Simulation summary

Bi2Sr3 in P-3m1, no. 164 was studied in MS1 (remark: doubtful: it includes the strain energy of another functional's geometry), where its ΔE (vs. R-3 phase) equals 28.17 meV atom⁻¹.
Within DFT-r2SCAN, AgMgCl3 in P-31m, no. 162 is found to have a ΔE (vs. R-3 phase) of 14.74 meV atom⁻¹.
RbGeCl3 in Pmn2_1, no. 31 was studied in PET-MAD-S 1.6 (machine-learned potential), where its ΔE (vs. R-3 phase) equals 39.09 meV atom⁻¹.
Within DFT-HSE06, MoHgF6 in P6_3/mmc, no. 194 (remark: doubtful: it includes the strain energy of another functional's geometry) is found to have a ΔE (vs. R-3 phase) of -0.53 meV atom⁻¹.